ωB97M-V//ωB97X-D3(BJ) predicts that gaseous GeCl3(NHtBu) (name: (tert-butylamino)trichlorogermane) (remark: the ion is at best metastable) has an energy change on structural relaxation of the cation after vertical ionization of -0.62 eV.